Computed values

## Cd3Zn4O7 (Cm), Mn_Zn (site 3 of 4), 1/12 substitution
DFT (LDA) results
net spin magnetization integrated over the cell: 4.92 μB
maximum site-projected spin moment: 4.525 μB

## NiCu3(100) slab (I4/mmm), d_slab = 3.6 Å
DFT-PBEsol results
electron work function: 4.97 eV

## Ga4Al3P2As5 (R3m), Fe_Ga (site 3 of 4), 1/12 substitution
DFT (r2SCAN) results
net spin magnetization integrated over the cell: 5 μB
maximum site-projected spin moment: 3.604 μB

## Hf4Co7Ge6 (Im-3m), Fe substituting for Ge, 1 in 12
DFT-PBEsol results
density of states within about 0.4 eV of the Fermi energy: 0.497 states/eV per atom
spin polarisation of the electronic states near the Fermi level: 2.17 %
net spin magnetization integrated over the cell: 2.849 μB
maximum site-projected spin moment: 2.087 μB

## Sc2Cu2Sn(101) slab (P4/mbm), d_slab = 4.7 Å
DFT-PBEsol results
electron work function: 3.26 eV

## wurtzite CdTe (P63mc), Pd substituting for Cd, 1 in 18
DFT (r2SCAN) results
unit-cell parameter a: 4.595 Å
length of lattice vector c: 7.605 Å
average distance from the dopant site to its 4 nearest neighbors: 2.661 Å
change in cell volume per atom: -1.469 %

## TaVCuPtPd12 (Immm)
DFT (r2SCAN) results
mean Ta–neighbor distance (12 nearest neighbors): 2.740 Å

## HgHI (P1)
r²SCAN+D3(BJ) results
remark: doubtful
directional harmonic mean hole mass ⟨1/m_h*⟩⁻¹: 3.207 m₀

## Sc2HfCu (P4/mmm)
DFT (r2SCAN) results
density of states within about 0.2 eV of the Fermi energy: 1.050 states/eV per atom
average Fermi velocity: 2.684 10⁵ m/s

## InSiTe3, nanosheet
vdW-DF3-opt2 results
calculated bandgap: 0.81 eV

## LaRh6Ge3As (P-6m2)
DFT-PBEsol results
density of states within about 0.4 eV of the Fermi energy: 0.397 states/eV per atom

## KGaPo2 (I4/mcm), Ge substituting for Ga, 1 in 8
DFT-PBEsol results
remark: doubtful
net spin magnetization integrated over the cell: 0.426 μB
maximum site-projected spin moment: 0.038 μB

## Mg4Au2Zn (R-3m), Sn_Zn, 1/7 substitution
hybrid DFT (HSE06) results
remark: doubtful
ΔE_sub: 0.51 eV

## Sr6In2NF (Fm-3m), Sn_In, 1/8 substitution
rMS-RPBEl results
remark: doubtful: it includes the strain energy of another functional's geometry
ΔE_sub: -0.93 eV

## Nb3WV2C6 (Pm), v_V^{0} (site 1 of 2), 24-atom simulation cell, with respect to the elemental phases
MACE-MPA-0 (machine-learned potential) results
E_form: 4.21 eV

## chalcopyrite CuGaSe2 (I-42d), Hg_Ga, 1/8 substitution
DFT-PBEsol results
calculated energy gap between occupied and unoccupied states: 0.000 eV